Task: estimate the r2SCAN result for HfTa2Cu (P4/nmm, no. 129).
Answer: incompressibility 165 GPa

Task: estimate the r2SCAN result for Mo3C2 (Pmn21).
Answer: ΔEf -0.04 eV/atom
Experiment gives Mo3C2 (phase not stated) a formation enthalpy of -64 kJ/mol.